Calculated properties

- Pb3S2Se2Sn [Pmmm, no. 47]: PET-OMAD-S (machine-learned potential) E_f -0.5 eV atom⁻¹
- B4FeMnW4 [P4/m, no. 83]: GGA-PBE E_f -0.4 eV atom⁻¹